formula & symmetry & method & result \\
\hline
trigonal Y$_2$ScN$_3$ & P$\bar{3}$m1 & r2SCAN+rVV10 & magnetic moment 0.0 Bohr magnetons per atom \\
huntite-type yttrium gallium borate & - & r2SCAN & ε$_{STH}$ − ε$_{VBM}$ 2.31 eV; STH binding energy 0.857 eV \\